{"formula": "SrCo3Ge2", "sg": "P6/mmm", "case": "arsenic at the germanium position (AsGe), 1 in 12", "xc": "PBEsol", "density of states N(E) averaged over approximately E_F ± 0.4 eV [states/eV per atom]": 0.914}
{"formula": "Ba2N2F", "sg": "C2/c", "xc": "HSE06", "density of states N(E) averaged over approximately E_F ± 0.4 eV [states/eV per atom]": 0.157}
{"formula": "SnNi3S2Se2", "sg": "C2", "xc": "r2SCAN+SOC", "density of states N(E) averaged over approximately E_F ± 0.4 eV [states/eV per atom]": 0.760}
{"formula": "AlB2-type ytterbium diboride", "case": "oxygen at the boron position (OB), 1 in 36", "xc": "HSE06", "density of states N(E) averaged over approximately E_F ± 0.4 eV [states/eV per atom]": 0.410}
{"formula": "Ta5W4Co", "sg": "P4/mmm", "xc": "r2SCAN+rVV10", "density of states N(E) averaged over approximately E_F ± 0.4 eV [states/eV per atom]": 0.695}
{"formula": "Hf6PtAl2", "sg": "P-62m", "case": "cadmium at the aluminum position (CdAl), 1 in 6", "xc": "r2SCAN-L", "density of states N(E) averaged over approximately E_F ± 0.4 eV [states/eV per atom]": 0.902}
{"formula": "W3SnS4Se4", "sg": "Pm", "case": "neutral tin antisite on the tungsten site (SnW) (next to 1 S and 5 Se), 24-atom cell", "xc": "rev-vdW-DF2", "density of states N(E) averaged over approximately E_F ± 0.4 eV [states/eV per atom]": 0.404}
{"formula": "TiCu2Al", "sg": "Fm-3m", "xc": "r2SCAN", "density of states N(E) averaged over approximately E_F ± 0.4 eV [states/eV per atom]": 0.426}
{"formula": "ZrMo2B4", "sg": "C2/m", "case": "tantalum at the molybdenum position (TaMo), 1 in 10", "xc": "rMS-RPBEl", "density of states N(E) averaged over approximately E_F ± 0.4 eV [states/eV per atom]": 0.338}
{"formula": "CrPd12Sn3", "sg": "P4/mmm", "case": "In substituting for Sn (site 1 of 2), 1 in 6", "xc": "PBEsol", "density of states N(E) averaged over approximately E_F ± 0.4 eV [states/eV per atom]": 0.686, "spin polarization near the Fermi level [%]": 31.12, "cell spin magnetic moment [μB]": 5.111, "largest on-site spin moment [μB]": 2.788}
{"formula": "Pt7Cu5", "sg": "P4mm", "case": "nickel at the platinum position (NiPt) (site 4 of 7), 14.3% Ni", "xc": "AM05", "density of states N(E) averaged over approximately E_F ± 0.4 eV [states/eV per atom]": 1.007, "spin polarization near the Fermi level [%]": -8.83, "cell spin magnetic moment [μB]": 0.796, "largest on-site spin moment [μB]": 0.482}
{"formula": "ScZrZn2", "sg": "Fm-3m", "case": "neutral zirconium antisite on the scandium site (ZrSc), 32-atom cell", "xc": "r2SCAN", "density of states N(E) averaged over approximately E_F ± 0.4 eV [states/eV per atom]": 0.747}
{"formula": "Ti2TaAlC2", "sg": "P-3m1", "case": "Si substituting for C (next to 3 Ta and 3 Ti), 1 in 16", "xc": "HSE06", "density of states N(E) averaged over approximately E_F ± 0.4 eV [states/eV per atom]": 0.263}
{"formula": "V7Ni", "sg": "Im-3m", "case": "neutral vacancy on the nickel sublattice (v_Ni), 32-atom cell", "xc": "r2SCAN", "density of states N(E) averaged over approximately E_F ± 0.4 eV [states/eV per atom]": 1.230}
{"formula": "WTiSiC3", "sg": "P3m1", "xc": "r2SCAN", "density of states N(E) averaged over approximately E_F ± 0.4 eV [states/eV per atom]": 0.343}
{"formula": "TiCu2", "sg": "Fd-3m", "case": "manganese at the copper position (MnCu), 1 in 16", "xc": "PBEsol", "remark": "doubtful", "density of states N(E) averaged over approximately E_F ± 0.4 eV [states/eV per atom]": 1.039, "spin polarization near the Fermi level [%]": 28.95, "cell spin magnetic moment [μB]": 9.703, "largest on-site spin moment [μB]": 2.248}
{"formula": "YIn2Sc3Pd6", "sg": "Immm", "xc": "r2SCAN+D3(BJ)-ATM", "density of states N(E) averaged over approximately E_F ± 0.4 eV [states/eV per atom]": 0.526}
{"formula": "NbWMn4", "sg": "F-43m", "xc": "PBEsol", "density of states N(E) averaged over approximately E_F ± 0.4 eV [states/eV per atom]": 1.399, "spin polarization near the Fermi level [%]": 0.15, "largest on-site spin moment [μB]": 0.090}
{"formula": "Zr4SnS8", "sg": "R-3m", "xc": "HSE06", "density of states N(E) averaged over approximately E_F ± 0.4 eV [states/eV per atom]": 0.321}
{"formula": "Ti2As", "sg": "P31m", "case": "hafnium at the titanium position (HfTi) (11-fold site), 1 in 18", "xc": "r2SCAN", "density of states N(E) averaged over approximately E_F ± 0.4 eV [states/eV per atom]": 0.929}
{"formula": "HfZr2TaSe8", "sg": "P2/m", "case": "neutral vacancy on the zirconium sublattice (VZr) (site 1 of 2), 24-atom cell", "xc": "r2SCAN", "density of states N(E) averaged over approximately E_F ± 0.4 eV [states/eV per atom]": 0.533}
{"formula": "La3Ru2Sn7", "sg": "P2/m", "case": "gallium at the tin position (GaSn) (site 2 of 4), 1 in 14", "xc": "BEEF-vdW", "density of states N(E) averaged over approximately E_F ± 0.4 eV [states/eV per atom]": 0.684}
{"formula": "In5GaS8", "sg": "I-4", "case": "neutral gallium self-interstitial (Ga_i), 28-atom cell", "xc": "rev-vdW-DF2", "density of states N(E) averaged over approximately E_F ± 0.4 eV [states/eV per atom]": 0.170}
{"formula": "AlIn3N3As", "sg": "Pm", "xc": "MS1", "density of states N(E) averaged over approximately E_F ± 0.4 eV [states/eV per atom]": 0.083}
{"formula": "La3Ir8In", "sg": "R3m", "case": "germanium at the indium position (GeIn), 1 in 4", "xc": "MS-B86bl", "density of states N(E) averaged over approximately E_F ± 0.4 eV [states/eV per atom]": 0.875}
{"formula": "TaSn2S3TeSe2", "sg": "Cm", "xc": "r2SCAN+D3(BJ)", "remark": "doubtful: the average over energy may be far from the value at the Fermi level itself, and can even change the other way", "density of states N(E) averaged over approximately E_F ± 0.4 eV [states/eV per atom]": 0.360}
{"formula": "ScHf2NbCo8", "sg": "R3m", "case": "palladium at the cobalt position (PdCo) (site 2 of 4), 1 in 24", "xc": "PBEsol", "density of states N(E) averaged over approximately E_F ± 0.4 eV [states/eV per atom]": 1.268}
{"formula": "Zr2VAl3", "sg": "R-3m", "case": "neutral zirconium antisite on the vanadium site (Zr_V), 24-atom cell", "xc": "HSE06", "density of states N(E) averaged over approximately E_F ± 0.4 eV [states/eV per atom]": 0.615}
{"formula": "InGa3As3Sb", "sg": "R3m", "case": "Si substituting for Ga (site 1 of 3), 1 in 12", "xc": "LDA", "density of states N(E) averaged over approximately E_F ± 0.4 eV [states/eV per atom]": 0.162}
{"formula": "Mg7Sc", "sg": "I4/mmm", "case": "neutral scandium antisite on the magnesium site (ScMg) (next to 10 Mg and 2 Sc), 72-atom cell", "xc": "vdW-DF-cx", "density of states N(E) averaged over approximately E_F ± 0.4 eV [states/eV per atom]": 0.589}
{"formula": "ZrSn3S5BrTe2", "sg": "Cm", "case": "close pair", "xc": "r2SCAN+SOC", "density of states N(E) averaged over approximately E_F ± 0.4 eV [states/eV per atom]": 0.247}
{"formula": "LaYGa2Al2", "sg": "P-3m1", "case": "neutral vacancy on the aluminum sublattice (VAl), 24-atom cell", "xc": "r2SCAN+D3(BJ)", "density of states N(E) averaged over approximately E_F ± 0.4 eV [states/eV per atom]": 0.569}